Calculated properties

FeCoAl (space group No. 156)
functional: r2SCAN
volume per atom: 11.6 Å3/atom

BaCa2O3 (space group No. 164), (10-12) surface plane
functional: r2SCAN
E_surf: 0.50 J/m2

Ca3As2P (space group No. 189)
functional: r2SCAN
computed band-gap energy: 0.16 eV

CdV2O4 (space group Fd-3m)
functional: r2SCAN
ΔHf: -2.26 eV per atom

Cu5V2O10 (space group P21/c)
functional: r2SCAN+U+rVV10
maximum on-site magnetic moment: 0.70 μ_B
μ_0M_s: 0.00 T
min(E_non-FM) − EFM: -8 meV per magnetic atom

BaMg2RhH8 (space group No. 164)
functional: r2SCAN
ρ: 3.73 g/cm^3
energy relative to competing phases: 22 meV per atom
cohesion energy: 2.90 eV per atom
electronic DOS g(EF): 0.13 per eV per atom

Ti2Cr3Pt3 (space group No. 47), (111) surface plane
functional: r2SCAN
work function: 4.23 eV

HgCd2O3 (space group R-3m)
functional: HSE06
computed band-gap energy: 1.31 eV

Zn2GeS4 (space group I-42m), (100) surface
functional: r2SCAN
E_surf: 0.45 J/m2

Ca3UAs4 (space group No. 139)
functional: AMSET (on r2SCAN's bands)
electron mobility μn in the solar cell: 5.8 cm2/V·s
hole drift mobility in the PV cell: 12.7 cm2/V·s

Ag2HgSiSe4 (space group No. 121)
functional: derived from DFT (r2SCAN)
r2SCAN mean-field band gap underlying one-shot GW: 0.30 eV

BaCu2V2O8 (space group I-42d)
functional: r2SCAN+U
E(lowest collinear) − E(spin spiral): 0.0 meV per magnetic atom
spin-spiral turn angle between the closest neighbors that turn, measured from collinear alignment: 0.00 deg
spin-spiral rotation angle per unit length: 0 ° per nm